Compound, Space group, System, Method, Remark, Result
NiIn31Te16S32, "Cm, monoclinic", -, r²SCAN+rVV10, -, mean atomic volume 30.7 Å^3/atom
Cr2TeO6 (110) surface, "P4_2/mnm, tetragonal", -, the study of adsorption in HSE06+D4 (starting from r²SCAN's structures), -, adsorption energy ΔE_H calculated with HSE06+D4 -2.76 eV
Hg3BeSe4, "I-42m, tetragonal", point defect B_{i}, r²SCAN+rVV10, may include the filling of a band, binding energy of a single interstitial B atom -2.67 eV
Mn2B3 (131) surface, "Cmcm, orthorhombic", no spin, r²SCAN, -, work function Φ 5.13 eV
CdI2-type SiS2, P-3m1, orbitals: S Si, r²SCAN+D3, -, "computed monolayer Eg,dir − Eg 0.64 eV; monolayer ionization potential 6.74 eV; vacuum level difference across the freestanding monolayer 0.00 eV; computed bulk-to-monolayer band-gap widening 0.05 eV; net sheet magnetisation of a free-standing layer 0 μB per nm²"
Ti3Te4, "C2/m, monoclinic", -, r²SCAN+rVV10, -, formation energy from the elements -0.88 eV/atom
NaLaScSbO6, Pc, -, HSE06, -, computed bandgap energy 5.73 eV
ScRuGa2, "P2_1/m, monoclinic", -, r²SCAN, -, K0 127 GPa
h-yttrium indate, -, -, "derived from HSE06, and from the study of doping limits (r²SCAN, against HSE06's band edges)", -, energy difference between the n-type and p-type doping limits 3.53 eV
RbMn4Se8, "R-3m, rhombohedral", -, r²SCAN+U, -, computed bandgap energy 0.00 eV
ScCrTeO6, P321, "neutral O vacancy, O-rich", r²SCAN, -, ΔEf 3.58 eV
HfSnTe4, Cmc21, -, rev-vdW-DF2, -, mean atomic volume 31.4 Å^3/atom
elpasolite Cs2NaYBr6, Fm-3m, -, r²SCAN+rVV10, -, formation energy from the elements -2.11 eV/atom
V6O13 (hexavanadium tridecaoxide), "C2/m, monoclinic", -, "r²SCAN+U (on a learned potential's structures, which DFT didn't relax again where its forces were small, with any size correction from that potential's own relaxations)", here with no correction for the supercell's size, interstitial Cu migration barrier along the lowest-energy path 0.317 eV
ScWN3 (110) surface, "C2/c, monoclinic", -, r²SCAN, -, γ_surf 1.21 J/m2
Pt3Ge, "I4/mcm, tetragonal", -, PBEsol, -, formation energy from the elements -0.34 eV/atom